Computed values

Task: estimate the RPBE//rev-vdW-DF2 result for CO adlayer on the Si-terminated WSi$_{2}$(112) surface (tetragonal phase) (lateral cell area: 1.24 nm²) (remark: not checked against measurements; at best metastable in rev-vdW-DF2; a forced packing, past saturation).
Answer: mean adsorption energy per adsorbate at 12.9 per nm² (negative values mean binding) 0.24 eV